First-principles data

## (010)-oriented ordered Al$_{0.25}$Ga$_{0.75}$As surface [Cm, monoclinic], 7.9 Å thick layer
DFT-LDA results
VBM depth below vacuum: 5.5 eV

## orthorhombic palladium disulfide, 2D sheet, 4-layer slab
DFT (r2SCAN) results
calculated direct gap E$_{g}$,dir: 1.029 eV

## VCrBr$_{3}$Cl$_{3}$, 2D sheet
MS2 results
remark: doubtful: it includes the strain energy of another functional's geometry
enthalpy of formation: -1.3 eV/atom

## Si$_{2}$CGe [R3m, rhombohedral]
revPBE results
remark: doubtful: it includes the strain energy of another functional's geometry
enthalpy of formation: 0.4 eV/atom

## Ba$_{3}$S$_{2}$Se [P$\bar{6}$m2, hexagonal], La substitutional on Ba (LaBa) (next to 3 S and 3 Se), La doping level: 16.7%
hybrid DFT (HSE06) results
remark: doubtful: the moment doesn't fit the electron count, so bands are partly filled on this k-mesh
calculated widest band gap in the vicinity of the Fermi level: 1.992 eV
calculated highest occupied to lowest unoccupied eigenvalue gap: 0.000 eV
cell spin magnetic moment: 0.625 μB
maximum spin magnetic moment on a single atom: 0.160 μB

## MgHg$_{2}$STe$_{2}$ [P3m1, trigonal], Ga substitutional on Mg (GaMg), sublattice concentration 1/4
DFT-LDA results
remark: doubtful: it includes the strain energy of another functional's geometry
ΔE$_{sub}$: 1.2 eV

## LiCuAgTeS3I [P1]
PBE+D3 results
remark: doubtful: it includes the strain energy of another functional's geometry
ΔH$_{mix}$ relative to Li$_{2}$CuTeS$_{3}$I (Cm) and CuAg$_{2}$TeS$_{3}$I (Cm): 0.423 meV atom⁻¹

## indium aluminum tin phosphide InAlSn$_{4}$P$_{2}$ [P$\bar{6}$m2, hexagonal]
DFT (PBEsol) results
lattice parameter along the a axis: 3.796 Å
c: 14.99 Å
crystal density: 6.024 g cm⁻³
average nearest-neighbour interatomic distance: 2.803 Å
average nearest-neighbor distance around Al (CN = 6): 2.905 Å